{"formula": "Ir5MgSc6", "sg": "#71", "xc": "HSE", "remark": "doubtful: it includes the strain energy of another functional's geometry", "energy of formation [eV/atom]": -1.05}
{"formula": "Ag4Al3Sr2Zn", "sg": "#115", "case": "Ge_Al (4-fold site), 1 out of 12", "xc": "vdW-DF2", "density of states within about 0.4 eV of the Fermi level [states/eV per atom]": 0.523}
{"formula": "C15 Ir2Sc", "case": "Y_Sc, 1 out of 8", "xc": "PET-MAD-S 1.6 (machine-learned potential)", "substitution energy [eV]": -0.19}
{"formula": "MoO9TiW", "sg": "#99", "xc": "HSE", "volume [Å³/atom]": 14.0}
{"formula": "CoGe2Ni3Si2", "sg": "#38", "xc": "r²SCAN+rVV10", "density of states within about 0.4 eV of the Fermi level [states/eV per atom]": 0.234}
{"formula": "Br6CrLiRb2", "sg": "#164", "case": "(10-10) face, t_film = 6.3 Å", "xc": "MS1", "largest spin moment on one atom [μB]": 2.959}
{"formula": "AgAu2CuIn", "sg": "#160", "case": "(11-20) face, t_film = 5.9 Å", "xc": "GGA-PBEsol", "work function [eV]": 4.48}
{"formula": "Cu2F6Ti", "sg": "#162", "xc": "GGA-PBEsol", "median energy of the optical transitions [eV]": 1.212}
{"formula": "Cs3HO8Se2 phase III", "case": "P_O (site 2 of 3), 3.12% P substitution", "xc": "r²SCAN", "net spin moment of the cell [μB]": 1, "largest spin moment on one atom [μB]": 0.134}
{"formula": "AuCu5Sn6", "sg": "#148", "case": "As_Sn, 1 out of 12", "xc": "GGA-PBEsol", "substitution energy [eV]": 0.35}
{"formula": "orthorhombic MgN2Si", "sg": "#33", "case": "Co_Mg, 1 out of 8", "xc": "HSE", "calculated widest gap near the Fermi level [eV]": 4.302, "calculated gap between filled and empty levels [eV]": 4.302, "net spin moment of the cell [μB]": 3, "largest spin moment on one atom [μB]": 2.558, "experimental value": "undoped MgN2Si (Pna21): band gap = 5.6 eV (X-ray emission and absorption)"}
{"formula": "CaTi2Ga4", "sg": "I4/mmm", "case": "(100) surface, 3.4 Å film", "xc": "PET-OMat-S (machine-learned potential)", "surface energy [J/m2]": 1.42}
{"formula": "NdBr3", "sg": "Cmcm", "case": "sheet, 1 layer", "xc": "rVV10+SOC", "net moment [μB/atom]": 0.74}
{"formula": "FeSc6Se2", "sg": "#189", "case": "(10-10) face, t_film = 19.0 Å", "xc": "LDA", "remark": "doubtful: it includes the strain energy of another functional's geometry", "surface energy [J/m2]": 0.90}
{"formula": "Ca3N6YZr2", "sg": "#12", "case": "(010) face, t_film = 15.1 Å", "xc": "GGA-PBEsol", "surface energy [J/m2]": 2.01}
{"formula": "MoS10Sn4", "sg": "#12", "case": "free-standing 2D crystal, layer count 1", "xc": "HISS", "remark": "doubtful", "electron affinity [eV]": 6.23}